compound	space group	system	method	remark	result
tetragonal CrMg6NiO8	P4/mmm, #123	neutral nickel-on-magnesium antisite defect (site 2 of 3), 32-atom host supercell	DFT (LDA)	-	electronic DOS in a window of about ±0.4 eV centered on the Fermi energy 0.239 states/eV per atom; spin polarization near the Fermi level -42.66 %; total magnetization of the cell 10.93 μB; largest local spin magnetic moment μ_spin 3.156 μB
ZrTiZnGa	F222	-	DFT (r2SCAN)	-	electronic DOS in a window of about ±0.4 eV centered on the Fermi energy 0.718 states/eV per atom
HfPt5Al	P4/mmm	Ni substituting for Pt (11-fold site), 1 in 20	r²SCAN+rVV10	-	electronic DOS in a window of about ±0.4 eV centered on the Fermi energy 0.349 states/eV per atom
TaIrGe	P-43m	-	DFT (r2SCAN)	doubtful: the average over energy may be far from the value at the Fermi level itself, and can even change the other way	electronic DOS in a window of about ±0.4 eV centered on the Fermi energy 0.383 states/eV per atom
rhombohedral Fe6Si	R-3m, #166	-	r²SCAN+rVV10	-	electronic DOS in a window of about ±0.4 eV centered on the Fermi energy 0.580 states/eV per atom; spin polarization near the Fermi level -35.81 %; largest local spin magnetic moment μ_spin 2.703 μB
monoclinic Cu2GeTe3	Cm, #8	-	r²SCAN+SOC	-	electronic DOS in a window of about ±0.4 eV centered on the Fermi energy 0.191 states/eV per atom
rhombohedral InSbSn	R3m, #160	-	DFT (PBEsol)	-	electronic DOS in a window of about ±0.4 eV centered on the Fermi energy 0.422 states/eV per atom
rhombohedral Sb3SnTe4Y8	R-3m, #166	-	DFT (PBEsol)	-	electronic DOS in a window of about ±0.4 eV centered on the Fermi energy 0.349 states/eV per atom; shear modulus (VRH average) 37.25 GPa; Young's modulus (Voigt–Reuss–Hill average) 93.70 GPa; c11 112.6 GPa; c12 32.96 GPa; c13 49.01 GPa
monoclinic GeNb4Se8	C2/m, #12	-	rVV10	-	electronic DOS in a window of about ±0.4 eV centered on the Fermi energy 0.541 states/eV per atom
orthorhombic Au4GaSr2Zn3	C222, #21	zinc-site cobalt (4-fold site), 1 of 9 replaced	BEEF-vdW	-	electronic DOS in a window of about ±0.4 eV centered on the Fermi energy 0.492 states/eV per atom; spin polarization near the Fermi level -12.14 %; total magnetization of the cell 1.204 μB; largest local spin magnetic moment μ_spin 1.575 μB
hexagonal ordered YTe0.5S0.5	P6_3/mmc, #194	-	r²SCAN+SOC	-	electronic DOS in a window of about ±0.4 eV centered on the Fermi energy 0.320 states/eV per atom
orthorhombic Ba4GaO	Pmn2_1, #31	-	DFT (r2SCAN)	-	electronic DOS in a window of about ±0.4 eV centered on the Fermi energy 0.880 states/eV per atom
HfZr4C5	C2/m	neutral O interstitial, 30-atom cell	vdW-DF2	-	electronic DOS in a window of about ±0.4 eV centered on the Fermi energy 0.168 states/eV per atom
monoclinic Co5Ni3Si4	Pm, #6	silicon-site germanium (site 4 of 4), 1 of 8 replaced	hybrid DFT (HSE06)	-	electronic DOS in a window of about ±0.4 eV centered on the Fermi energy 0.368 states/eV per atom
trigonal Al2N6Ti5V3	P3m1, #156	titanium-site bismuth (site 2 of 5), dopant: Bi, 20%	DFT (r2SCAN)	-	electronic DOS in a window of about ±0.4 eV centered on the Fermi energy 0.414 states/eV per atom
hexagonal AuPSr	P-6m2, #187	strontium-site calcium (site 1 of 2), 1 of 12 replaced	DFT (r2SCAN)	-	electronic DOS in a window of about ±0.4 eV centered on the Fermi energy 0.168 states/eV per atom
Ti3CAs	Cmcm	-	DFT (r2SCAN)	-	electronic DOS in a window of about ±0.4 eV centered on the Fermi energy 0.471 states/eV per atom
cubic Ag4PdSr	F-43m, #216	-	mBEEF	doubtful: the average over energy may be far from the value at the Fermi level itself, and can even change the other way	electronic DOS in a window of about ±0.4 eV centered on the Fermi energy 0.287 states/eV per atom
monoclinic ordered Sn0.4Ge0.6	C2/m, #12	germanium-site indium (site 2 of 3), 1 of 18 replaced	AM05	-	electronic DOS in a window of about ±0.4 eV centered on the Fermi energy 0.150 states/eV per atom
trigonal Al3In2RhY3	P31m, #157	-	DFT (LDA)	-	electronic DOS in a window of about ±0.4 eV centered on the Fermi energy 0.451 states/eV per atom
Zr3ON	R3c	-	BLYP	-	electronic DOS in a window of about ±0.4 eV centered on the Fermi energy 0.459 states/eV per atom
ScNi2Ag	P4/mmm	Hf substituting for Sc, 1 in 8	hybrid DFT (HSE06)	-	electronic DOS in a window of about ±0.4 eV centered on the Fermi energy 0.362 states/eV per atom
hexagonal CoNi2Ru	P-6m2, #187	ruthenium-site copper, dopant: Cu, 25%	DFT (LDA)	-	electronic DOS in a window of about ±0.4 eV centered on the Fermi energy 1.355 states/eV per atom; spin polarization near the Fermi level -35.09 %; total magnetization of the cell 11.06 μB; largest local spin magnetic moment μ_spin 1.693 μB
monoclinic Hf10PtSb5	C2, #5	neutral hafnium vacancy (15-fold site), 32-atom host supercell	r²SCAN+SOC	-	electronic DOS in a window of about ±0.4 eV centered on the Fermi energy 0.649 states/eV per atom